Simulation summary

Within binary-encounter-Bethe (BEB) theory on G0W0 levels//ωB97X-D3(BJ), gaseous RhF(NH2) (name: amidofluororhodium) (remark: not checked against measurements; a ground state's spin is unsure) is found to have an electron-impact TICS at 10 eV of 0.0659 Å², an electron-impact TICS at 12 eV of 0.578 Å², an electron-impact TICS at 15 eV of 1.72 Å², an electron-impact TICS at 20 eV of 3.81 Å², an electron-impact TICS at 30 eV of 6.70 Å² and an electron-impact TICS at 50 eV of 9.25 Å². Ga on Si's site next to interstitial Cu in alpha-quartz SiO2 in P3221 (charge +1, spin 1/2, about C1 symmetry, nucleus: O with 1 Si at 1.64 Å, 1 Cu at 1.85 Å and 1 Ga at 1.91 Å, 1.85 Å from the atom with the most spin) was studied in PBEsol on HSE06 geometries, where its isotropic ¹⁷O hyperfine constant A_iso equals -24.7 MHz, its axial component of the ¹⁷O hyperfine tensor, (A∥ − A_iso)/2 equals -18.4 MHz, its ¹⁷O nuclear quadrupole coupling e²Qq/h equals 5.26 MHz and its N↑ − N↓ in the atom's Voronoi cell equals 0.108 electrons. Within RPBE//rev-vdW-DF2, BH₂ on F-precovered Mo(321) (10.8 F/nm²) (slab area 1.11 × 10⁻¹⁴ cm² per cell) (remark: the same calculation in rev-vdW-DF2 missed its lab check on clean surfaces) is found to have a ΔE_f [BH₃(g)/H₂(g) reference] of -0.95 eV and a change in E_ads with respect to the pristine surface (positive = less strongly bound) of 1.36 eV. Within harmonic transition-state theory on r²SCAN+rVV10//rev-vdW-DF2, CNH* dissociation to CN* + H* over Si-terminated HfSi(210) (lattice constants b < c < a) (remark: the same calculation in rev-vdW-DF2 missed its lab check on barriers) is found to have a log10(k_f/s⁻¹) at 200 °C of 4.5, a log10(k_f/s⁻¹) at 300 °C of 6.2, a log10(k_f/s⁻¹) at 400 °C of 7.3 and a 300 °C reverse rate constant per site at unit coverages, log10(k/s⁻¹) of 4.8. Within r²SCAN on r²SCAN+rVV10 geometries, a Cl atom (bonded to Nb; Cl-Nb 2.44 Å) of intact adsorbed NbCl5 on bare alpha-Al₂O₃ (0001) (adsorbate coverage of 0.73 per nm²) (remark: at best metastable, as a reacted form is lower; less sure, as electrons probably drifted into a level that the hole pulls down) is found to have a Bader charge on core-ionised Cl, counting the hole's positive charge of 0.08 e and a Bader electrons gained by the adsorbate upon core-hole creation (overestimates the charge transfer) of 0.30. Within HSE06 on r²SCAN geometries, an O atom (bonded to 2 In and 2 Zn; 3.54 Å from the defect) at an O vacancy with one H 2.5 Å away (charge -1; as H on metal; the missing O was bonded to 2 In, 1 Ga and 1 Zn; the metals nearest to the vacant site are In at 1.8 Å, In at 1.9 Å, In at 2.7 Å, In at 3.3 Å and Ga at 3.6 Å) in a-InGaZnO (In:Ga:Zn = 5:1:3) (remark: such values missed their lab check; a learned potential made the glass; it may ionize in a larger cell; metals trap two of the electrons, and in HSE06 such forms are almost never as stable as charge +1) is found to have a ¹⁷O NMR quadrupolar coupling parameter C_Q of -2.41 MHz. Within LAK on r²SCAN geometries, Te-site-doped CdTe (F-43m) with 9.0×10²⁰ P atoms per cm³ (6.25% of that sublattice) (ordered neutral dopants, r2SCAN+rVV10 lattice parameters of the pristine host, spin-orbit coupling neglected) (remark: the same calculation in HSE06 missed its lab check) is found to have an optical band gap widening of 0.310 eV, a hole optical effective mass of 0.655 m_e and a bare free-carrier plasmon energy of 1.38 eV. Within optB88-vdW//rev-vdW-DF2, the step Al(CH₃)* + H* ⟶ CH₄* + Al* on the mixed Al/Ru-terminated RuAl(110) slab (remark: the same calculation in rev-vdW-DF2 missed its lab check) is found to have an E_a relative to separately adsorbed reactants of 1.75 eV. Within DD-PBE0 on HSE06 geometries, a pair made of fluorine on the nitrogen site and indium on the gallium site in GaN (charge +1, spin 1/2, about Cs symmetry, nucleus: In with 3 N at 2.12 Å, part of the defect and with the most spin) (remark: this charge is never the stable one) is found to have a C_Q(¹¹⁵In) of 236 MHz and a N↑ − N↓ in the atom's Voronoi cell of 0.310 electrons. gaseous TiOI (name: iodooxotitanium) was studied in binary-encounter-Bethe (BEB) theory on G0W0 levels//ωB97X-D3(BJ) (remark: not checked against measurements), where its σ_max (total electron-impact ionization) equals 11.2 Å² and its E(σ_max) for electron-impact ionization equals 64 eV. Within HSE06 on r²SCAN geometries, an O atom (bonded to 1 In and 2 Ga; 3.41 Å from the defect) at interstitial H (charge -1; as a hydroxyl; nearest metals Zn at 2.3 Å, Zn at 2.4 Å, Ga at 2.6 Å, Zn at 2.8 Å and Ga at 3.1 Å) in a-InGaZnO (In:Ga:Zn = 1:2:1) (remark: such values missed their lab check; a learned potential made the glass; metals trap two of the electrons, and in HSE06 such forms are almost never as stable as charge +1) is found to have a ¹⁷O NMR quadrupolar coupling parameter C_Q of 6.31 MHz. the gas-phase ion-pair formation e⁻ + LaH(iPr)2 → LaH(iPr)⁺ + iPr⁻ + e⁻ was studied in ωB97M-V//ωB97X-D3(BJ) (remark: not checked against measurements), where its thermochemical threshold E_th(0 K) equals 7.74 eV. Within r²SCAN on r²SCAN+rVV10 geometries, the reaction Si-O + H2 → Si-H + H-O of one molecule with one Si-O bond in amorphous Si4O5N2 (at one 1.65 Å bond picked for a low transition state and for a low product, with the attacked Si bonded to 2 O and 2 N, and the leaving O to 2 Si at an angle of 91° to the bond) (remark: not checked against measurements; a learned potential made the glass) is found to have an energy of the pre-reaction complex relative to the gas-phase molecule and the bare glass of 0.63 eV. Within HSE06 on r²SCAN geometries, an O atom (bonded to 2 Ga and 1 Zn at 1.83 to 1.98 Å) in amorphous gallium zinc oxide with an atomic Ga:Zn ratio of 1:2 (sample 4, generated by quenching, no defect introduced) (remark: such values missed their lab check; a learned potential made the glass) is found to have a ¹⁷O NMR quadrupolar coupling parameter C_Q of 5.98 MHz. Within rev-vdW-DF2, an ordered monolayer of the carboxylic acid C7H5F9O2 (R-COOH → RCOO* + H*, R = 1H,1H,2H,2H-perfluorohexyl, H* on a surface anion) on HfO₂(001) (monoclinic, clean surface) (molecular coverage 1.9 nm⁻², 1 per periodic cell) (remark: this kind of calculation missed its lab check; such changes were mostly too negative; the surface may rebuild to a lower form; includes a rearrangement of the surface) is found to have a surface-dipole contribution to the work function change on coating (vacuum-level step, no band bending) of -0.25 eV. An O atom (bonded to 3 Ga; 2.89 Å from the defect) at an O vacancy (charge +2; the missing O was bonded to 2 Ga and 1 Zn; nearest metals Ga at 2.0 Å, Ga at 2.1 Å, Zn at 2.5 Å, Ga at 3.6 Å and Zn at 3.7 Å) in amorphous gallium zinc oxide with an atomic Ga:Zn ratio of 5:1 was studied in LAK on r²SCAN geometries (remark: such values missed their lab check; a learned potential made the glass), where its ¹⁷O NMR quadrupolar coupling parameter C_Q equals 5.33 MHz. zinc interfacial diffusion at the coincidence-lattice interface of Cu(111) against O-terminated SiO₂ α-quartz (0001) (4:1 surface unit cells, twist angle 0°, in-plane strain in SiO₂ of 2.8% and 2.8%) was studied in r2SCAN (remark: this method missed its lab check; an idealized interface), where its energy of the segregated solute minus that at its most stable site in bulk Cu equals -0.42 eV. a bilayer of H-MoSTe (Te-Mo-S from the bottom) on H-MoSTe (S-Mo-Te from the bottom) in AbA AbA stacking (stacking listed bottom to top, anions in uppercase) was studied in optB86b-vdW (remark: not checked against measurements; sensitive to the choice of valence shells), where its relative stacking energy (AbA BcB set to zero) equals 66.86 meV per unit cell and its interlayer gap Δz between the interfacial atomic planes equals 4.180 Å. B interstitial at the 30° Shockley partial dislocation in C in Fd3̄m (Burgers vector 1/6⟨112⟩, line along ⟨110⟩, glide plane (111), core structure: glide set, with its core atoms paired along the line, one defect per 10.1 Å of line) was studied in HSE06 on r²SCAN geometries (remark: the same calculation in r2SCAN missed its lab check in Si; the core shifts or is rebuilt, so it depends on the defects' spacing), where its defect–dislocation binding energy at E_F = E_V + 0.07 eV, positive for attraction equals 6.40 eV and its defect–dislocation binding energy at E_F = E_V + 5.13 eV, positive for attraction equals 7.01 eV. Within r²SCAN + one-dimensional multiphonon theory with HSE06 coupling, C on Si's site next to N on Si's site in diamond cubic Si in Fd-3m (net spin 1 μB at charge 0 and 0 μB at charge -1) (remark: from an extrapolated curve; other routes probably dominate; such values missed their lab check badly, and real capture can be far faster) is found to have a hole trapping cross-section at room temperature, direct multiphonon mechanism, trap charge -1 before capture of 1.7e-15 cm². A vacancy of Si next to interstitial H in zinc-blende SiGe in F-43m (an ordered alloy, net spin 0 μB at charge +1 and 1 μB at charge 0) was studied in DD-r²SCAN (remark: the carrier changes its orbital on the way; such barriers missed their lab check, and real ones can be far lower), where its classical hole capture barrier at charge 0 from the configuration coordinate diagram equals 0.00 eV and its Marcus activation energy for hole capture by the defect in charge state 0 equals 0.00 eV. Within HSE06-D3(BJ)//r²SCAN+rVV10 with a ωB97M-V cluster correction, the etch step (*Ge)(*GeH)2Ge• + BCl3(g) → (*Ge)(*GeH)2GeCl + BCl2(g) (the dangling bond taking Cl from BCl3) on hydrogen-terminated germanium (110) with one Ge-H bond per top-layer atom (simulation box with 1.36 nm² in-plane area) (remark: not checked against measurements) is found to have an E_ads = E(surface + reactant) − E(surface) − E(reactant) of -0.39 eV and an energy of the separated products relative to the separated reactants of 1.38 eV. A Ga atom (bonded to 5 O; to 4 O without the defect; 3.67 Å from the defect) at an O vacancy holding one H (charge +1; as H on metal; the missing O was bonded to 1 In and 2 Ga; nearest metals Ga at 1.8 Å, In at 2.3 Å, Ga at 3.0 Å, Ga at 3.6 Å and Ga at 3.7 Å) in amorphous indium gallium oxide with an atomic In:Ga ratio of 1:5 was studied in r2SCAN (remark: not checked against measurements; a learned potential made the glass; includes a lasting rearrangement of the glass; without the cell's charged background, about 0.2 eV higher per unit of positive charge; with the core hole its sign may differ), where its initial-state Ga 1s core-level binding energy shift relative to the Ga average in the defect-free film equals -0.52 eV and its initial-state Ga 1s core-level binding energy shift relative to the same atom in the defect-free structure equals -0.34 eV. The band of the in-plane vibration of H bonded to three Rh (the lower in wavenumber of 2 such; one mode per cell) at the reacting site before the step Br* + H* → HBr (earlier: HBr dissociates at a bond to H) on adsorbate-free Rh(111) (computational cell 1.0 nm² in area) was studied in r²SCAN+rVV10 (remark: not checked against measurements), where its IR intensity per cell from the dynamic dipole normal to the surface equals 0.0 km/mol.